## near-interfacial V_O in an amorphous HfO₂/InGaZn₄O₇ bilayer, both layers amorphous, 5.1 Å into the amorphous InGaZn4O7 from interface 2, at a site bonded to 2 Ga + 2 Zn
HISS results
remark: one site in one model; one charge is only metastable; the glass itself may hold the carrier; the defect moves or rebonds away from this site; a lower structure may be missing; the same calculation in HSE06 missed its lab check
Et − Ev (+2/0), a-InGaZn₄O₇: 3.74 eV

## defect complex of an oxygen vacancy and an added hydrogen atom near the a-Al₂O₃/a-InGaZn₄O₇ heterointerface, 0.7 Å into the amorphous Al2O3 from interface 1
HSE results
remark: one site in one model; a metastable level; the passivant doesn't stay bonded at the defect; includes a wider rearrangement of the stack; its depth differs with its charge; this method missed its lab check
Et − Ev (+2/+1), a-InGaZn₄O₇: 1.16 eV